Computed values

Calculations on the reaction Mo(CO)6 → Mo(CO)5* + CO at a full inhibitor layer of butyl(dimethylamino)dimethylsilane (bound by SiMe2(nBu)(NMe2) + H* → SiC6H15* + C2H7N; 2.1 per nm²) on non-crystalline SiO2 with 4.1 surface OH groups per square nanometer (1.45 nm² cell, gas at 10 Pa) with transition-state theory on HSE06-D3(BJ)//r²SCAN+rVV10 (remark: not checked against measurements; one patch of a glass that a learned potential made; the slab has a lower form; with estimated vibrations) yield a log10 of the net rate per site in s⁻¹, ignoring competing reactions (150 °C) of -15.3, a log10 of the net rate per site in s⁻¹, ignoring competing reactions (250 °C) of -12.5 and a log10 of the net rate per site in s⁻¹, ignoring competing reactions (350 °C) of -10.5.
Calculations on the reaction Hf(OiPr)4 → Hf(OiPr)3* + OiPr* (Hf(OiPr)4 = tetraisopropoxohafnium) at a full inhibitor layer of (dimethylamino)trimethylsilane (bound by SiMe3(NMe2) → SiC5H14N* + ½ H2; 2.0 per nm²) on clean W(110) (1.48 nm² cell, gas at 10 Pa) with transition-state theory on rev-vdW-DF2//r²SCAN+rVV10 (remark: not checked against measurements; a product has no bond to the surface, and might desorb; the inhibitors move aside, over an unknown barrier; the product can fall back, so it assumes a further step that takes 1 s; with estimated vibrations) yield a log10 of the net rate per site in s⁻¹, ignoring competing reactions (150 °C) of -34.4, a log10 of the net rate per site in s⁻¹, ignoring competing reactions (250 °C) of -31.0 and a log10 of the net rate per site in s⁻¹, ignoring competing reactions (350 °C) of -29.0.
With transition-state theory on rev-vdW-DF2//r²SCAN+rVV10, we obtain for the reaction HfCp(NMe2)3 → Hf(C5H5)(NMe2)2* + NMe2* (HfCp(NMe2)3 = (cyclopentadienyl)tris(dimethylamido)hafnium) at a full inhibitor layer of butanethiol (bound by BuSH → C4H9S* + ½ H2; 5.7 per nm²) on bare Ru(0001) (1.57 nm² cell, gas at 10 Pa) (remark: not checked against measurements; a surface atom is drawn up, over an unknown barrier; from a constrained structure, not a true saddle; the final products' energy is unknown; the inhibitors move aside, over an unknown barrier; with estimated vibrations) a log10 of the net rate per site in s⁻¹, ignoring competing reactions (150 °C) of -100.8, a log10 of the net rate per site in s⁻¹, ignoring competing reactions (250 °C) of -82.9 and a log10 of the net rate per site in s⁻¹, ignoring competing reactions (350 °C) of -70.7.
Calculations on the reaction [C7H5O2]* + Ru(tmm)(CO)3 → [C7H5O2]Ru(tmm)(CO)2* + CO (Ru(tmm)(CO)3 = tricarbonyl(trimethylenemethane)ruthenium) at a full inhibitor layer of benzoic acid (bound by PhCOOH + NH2* → C7H5O2* + NH3; 4.3 per nm²) on amorphous Si3N4 with surface densities of 4.3 NH2 and 4.3 NH per nm² (1.16 nm² cell, gas at 10 Pa) with transition-state theory on rev-vdW-DF2//r²SCAN+rVV10 (remark: not checked against measurements; from a constrained structure, not a true saddle; its edge-sharing tetrahedra may be unusually reactive; one patch of a glass that a learned potential made; the final products' energy is unknown; the slab has a lower form; with estimated vibrations) yield a log10 of the net rate per site in s⁻¹, ignoring competing reactions (150 °C) of -62.3, a log10 of the net rate per site in s⁻¹, ignoring competing reactions (250 °C) of -50.4 and a log10 of the net rate per site in s⁻¹, ignoring competing reactions (350 °C) of -42.4.
With transition-state theory on optB88-vdW//r²SCAN+rVV10, we obtain for the reaction O-H* + Ru(EtCp)2 → O-Ru(EtCp)* + EtCpH (Ru(EtCp)2 = bis(ethylcyclopentadienyl)ruthenium) at a full inhibitor layer of butylphosphonic acid (bound by BuPO3H2 + OH* → PC4H10O3* + H2O; 3.3 per nm²) on non-crystalline HfO2 with 6.7 surface OH groups per square nanometer (1.19 nm² cell, gas at 10 Pa) (remark: not checked against measurements; one patch of a glass that a learned potential made; with estimated vibrations) a log10 of the net rate per site in s⁻¹, ignoring competing reactions (150 °C) of -31.1, a log10 of the net rate per site in s⁻¹, ignoring competing reactions (250 °C) of -25.5 and a log10 of the net rate per site in s⁻¹, ignoring competing reactions (350 °C) of -21.7.
Calculations on the reaction C6H6N* + H2O → aniline + OH* at a full inhibitor layer of aniline (bound by aniline + OH* → C6H6N* + H2O; 4.5 per nm²) on amorphous Al2O3 with 7.2 OH per nm² (1.11 nm² cell, gas at 10 Pa) with transition-state theory on rev-vdW-DF2//r²SCAN+rVV10 (remark: r2SCAN+rVV10 missed its lab check on layers' densities and losses; a higher saddle may lie on the way; one patch of a glass that a learned potential made; the loss may only thin the layer; the slab has a lower form) yield a log10 of the net rate per site in s⁻¹, ignoring competing reactions (150 °C) of -3.4, a log10 of the net rate per site in s⁻¹, ignoring competing reactions (250 °C) of -2.7, a log10 of the net rate per site in s⁻¹, ignoring competing reactions (350 °C) of -2.1 and a log10 of the net rate per site in s⁻¹, ignoring competing reactions (450 °C) of -1.7.
Calculations on the reaction HfCp(NMe2)3 → C11H22HfN3* + H* (by C-H scission; HfCp(NMe2)3 = (cyclopentadienyl)tris(dimethylamido)hafnium) at a full inhibitor layer of 1,3-dimethylimidazol-2-ylidene (bound by IMe → C5H7N2* + ½ H2; 3.4 per nm²) on bare Cu(111) (1.48 nm² cell, gas at 10 Pa) with transition-state theory on r²SCAN+rVV10 (remark: not checked against measurements; a product has no bond to the surface, and might desorb; assumes that the H is carried off; the inhibitors move aside, over an unknown barrier; with estimated vibrations) yield a log10 of the net rate per site in s⁻¹, ignoring competing reactions (150 °C) of -13.3, a log10 of the net rate per site in s⁻¹, ignoring competing reactions (250 °C) of -11.3 and a log10 of the net rate per site in s⁻¹, ignoring competing reactions (350 °C) of -9.9.